DFT results

compound, system, theory, min. d(C···C) between adsorbate and inhibitor [Å], precursor Co height relative to the top of the undisturbed layer (highest heavy atom) [Å], net molecular charge in the adsorbed state (Bader partitioning) [e]
bare Ru(0001) surface, "bis(cyclopentadienyl)cobalt adsorbed on a full inhibitor layer of (dimethylamino)trimethylsilane (bound by SiMe3(NMe2) → SiC5H14N* + ½ H2; 1.9 per nm²), lateral cell area: 1.57 nm²", r2SCAN+rVV10, 3.09, 1.8, 0.05